[HSE06-D3(BJ)] alpha-cristobalite SiO2 (101) surface carrying 4.9 × 10¹⁴ NH2/cm², band of the symmetric N-H stretch of NH2 bonded to Si (2 modes per cell) at the reacting site after the step N-H* + HfCl4 → N-HfCl3* + HCl, cell covering 1.6 square nanometres (remark: such values missed their lab check in r2SCAN+rVV10; one of several forms of this termination; the product may have lower forms): harmonic vibrational frequency (intensity-weighted average) = 3526 cm^-1